Computed values

DFT-r2SCAN gives KAuSn3 (I4mm) a colour CIELAB (L*) of 75, a colour CIELAB (a*) of 2, a colour CIELAB (b*) of -3 and a colour CIELAB (C*) of 4.
r2SCAN+U gives Ho₂CuB₄O₁₀ (P2₁/c) a mean Bader charge (Ho) of 2.26 e, a mean Bader charge (Cu) of 1.23 e, a mean Bader charge (B) of 2.43 e and a mean Bader charge (O) of -1.55 e.
DFT-r2SCAN gives SnCl2F2 (P-1) a r2SCAN gap without the coupling of 3.11 eV.
r2SCAN+rVV10 gives Sr₃Se₂S (P3̄m1) a shear modulus of 32.5 GPa, a Young's modulus of 79.8 GPa, a Poisson ratio of 0.23, a density of 4.28 g/cm³, a hydrostatic bulk modulus of 49.1 GPa and a universal anisotropy index of 0.63.